First-principles data

DFT-HSE06 gives Si on Dy's site in Dy2O3 [Ia-3] (on the 24d site with 6 O neighbours at a mean 2.28 Å) (remark: this method missed its lab check on levels) a zero-phonon energy for hole capture at a centre of charge 0 of 4.85 eV, a lattice relaxation energy for hole capture by the 0 charge state of 0.96 eV, an average phonon energy for hole capture in charge state 0 of 51 meV, a lower-bound Huang-Rhys factor for capture of a hole by the defect with charge 0 of 18.9, a crossing-point barrier for nonradiative multiphonon hole capture by the center in charge state 0 of 3.93 eV and an E_em (radiative h⁺ capture, initial charge 0) of 3.89 eV.